## amorphous mixed oxide of indium, gallium and zinc in the atomic proportions 1:2:1, O atom (bonded to 1 In and 2 Ga; 3.03 Å from the defect) at an O vacancy holding one H (charge +1; as H on metal; the missing O was bonded to 3 In and 1 Ga; nearest metals In at 1.9 Å, In at 2.5 Å, In at 2.6 Å, Ga at 2.7 Å and Zn at 3.0 Å)
LAK on r²SCAN geometries results
remark: such values missed their lab check; a learned potential made the glass; includes a lasting rearrangement of the glass
oxygen-17 quadrupolar coupling C_Q: 5.07 MHz

## amorphous Si4O5N2, reaction Si-N + NH3 → Si-NH2 + H-N of one molecule with one Si-N bond, at one 1.76 Å bond picked as typical, with the attacked Si bonded to 3 O and 1 N, and the leaving N to 3 Si at angles of 111° and 119° to the bond
transition-state theory on r²SCAN+rVV10 results
remark: not checked against measurements; a learned potential made the glass; a higher saddle may lie on the way; no tunnelling or back reaction
decadic logarithm of the kinetic prefactor in s⁻¹ with the zero-point vibrational term at 900 °C: 12.4

## W(110) (clean surface), reaction [C2H3O2]* + HfCp2Cl2 → Cl* + [C2H3O2]Hf(C5H5)2Cl* (HfCp2Cl2 = dichlorobis(cyclopentadienyl)hafnium) at a full inhibitor layer of acetic acid (bound by AcOH → C2H3O2* + ½ H2; 7.4 per nm²), 1.48 nm² supercell, gas pressure 10 Pa
transition-state theory on optB88-vdW//r²SCAN+rVV10 results
remark: not checked against measurements; from a constrained structure, not a true saddle; the final products' energy is unknown; with estimated vibrations
log10 of the site-normalized net reaction rate in s⁻¹ at 150 °C, with competing channels neglected: -59.7
log10 of the site-normalized net reaction rate in s⁻¹ at 250 °C, with competing channels neglected: -48.6
log10 of the site-normalized net reaction rate in s⁻¹ at 350 °C, with competing channels neglected: -41.1

## CH2 adsorption on OH- and H-covered Si(100)-2×1, one OH and one H per dimer, all OH on the same side of the row, coverage 0.85 per nm², reacted: its C on 2 Si, inserted into a surface bond, and in the surface 1 Si-Si bond opened
ωB97M-V//r²SCAN+rVV10 results
remark: not checked against measurements; other products may be lower
E_ads for reactive adsorption from the gas phase (negative if exothermic): -5.22 eV

## polar orthorhombic O2Zr, Si substitutional on O (Si_{O}), 4a site, nearest neighbours 3 Zr + 1 O, d_avg = 2.23 Å
DD-RSH-CAM results
nearest-neighbour distance dNN of Si (neighbour: O), charge +4: 1.68 angstrom
off-center displacement of Si (charge state +4): 1.76 angstrom
nearest-neighbour distance dNN of Si (neighbour: O), charge +2: 1.70 angstrom
off-center displacement of Si (charge state +2): 1.20 angstrom
nearest-neighbour distance dNN of Si (neighbour: O), charge 0: 1.76 angstrom
off-center displacement of Si (charge state 0): 0.95 angstrom

## [Bi(C2H3N3)(H2O)7]³⁺ complex in water, square antiprismatic, singlet, ligand bound by 1 ring N, protonated at ring N; ligand, in any protonation state: 1,2,4-triazole
B3LYP-D4/C-PCM with no outer waters results
O-H bond distance (most positive H): 0.972 angstrom
ZPVE: 607.5 kJ/mol
bismuth coordination number (CN): 8

## Ti(N(CH3)2) adsorbed on Al-terminated γ-TiAl(110)
rev-vdW-DF2 results
adsorbate net charge from Bader charge analysis: -0.01 e
ΔΦ (after minus before adsorption) at one adsorbate per 1.37 nm²: -0.61 eV
highest harmonic vibrational frequency of the adsorbate: 2992 1/cm

## a-InGaZnO4 at a low density of 5.24 g/cm³, Ga atom (bonded to 4 O; 3.56 Å from the defect) at an O vacancy holding one H (charge +1; as H on metal; the missing O was bonded to 2 Ga and 1 Zn; nearest metals Ga at 1.8 Å, Ga at 1.9 Å, Zn at 2.6 Å, Zn at 3.0 Å and Zn at 3.2 Å)
LAK on r²SCAN geometries results
remark: such values missed their lab check; a learned potential made the glass
⁷¹Ga quadrupolar coupling constant C_Q: 21.3 MHz

## α-cristobalite SiO2(101) with 4.9 single silanols per nm², surface O atom (bonded to H and Si, and to Al of the adsorbate; level with the adsorbate-free surface's top heavy atom) beside the adsorbed product of the step O-AlMe(OiPr)* + H → O-Al(OiPr)* + CH4 (earlier: AlMe2(OiPr) monomer binds at O-H and loses Me as CH4), coverage 0.61 per nm²
r²SCAN ΔSCF on r²SCAN+rVV10 geometries results
remark: its lab check passed, but had no case like this; the product may have lower forms
O 1s core-electron binding energy (CEBE) from the adsorbate-free substrate's vacuum level on a scale anchored to one measured line: 539.86 eV
O 1s core-level shift with respect to the substrate line: 1.88 eV
initial-state component of the O 1s binding energy shift with respect to the substrate line: 1.76 eV
relaxation contribution to the O 1s chemical shift with respect to the substrate peak: 0.12 eV

## Si-doped t-Hf0.5Zr0.5O2 (P42/nmc, 6.25% Si on cation sites), fully relaxed Hf15Zr15Si2O64 supercell, one special quasi-random structure
r2SCAN results
remark: not checked against measurements; the tetragonal cell is distorted, and is tetragonal only on average; the cell is held, and may deform if free
average ion-clamped dielectric constant ε∞: 4.78

## sapphire (Al2O3), Fe substitutional on Al (Fe_{Al}), total spin moment of 4 μB in the +1 charge state and 5 μB in the 0 charge state, with a metastable structure in the +1 charge state
HSE06 results
remark: the carrier changes its orbital on the way; from an extrapolated curve; such barriers missed their lab check, and real ones can be far lower
classical hole capture barrier at charge 0 from the configuration coordinate diagram: 0.00 eV

## Sr–S bond cleavage on electron attachment to gas-phase SrS giving S⁻ and neutral Sr
PBE0-D3(BJ)//ωB97X-D3(BJ) results
remark: not checked against measurements
thermochemical threshold Eth(0 K): 1.59 eV